DFT results

compound & symmetry & theory & result \\
\hline
orthorhombic In4Rh2Sc5 & Pbam, #55 & r2SCAN & magnetic moment per atom 0.00 μB per atom \\
triclinic Rb-feldspar (AlO8RbSi3) & - & G0W0 with spin-orbit coupling & calculated bandgap energy 8.65 eV \\